Calculated properties

- ordered Ge₀.₅Si₂.₅N₄ (Pm, monoclinic), Al_{Si} defect (site 1 of 5), 20% Al: LDA (remark: doubtful) net spin moment of the cell 0.122 μB, largest spin moment on one atom 0.116 μB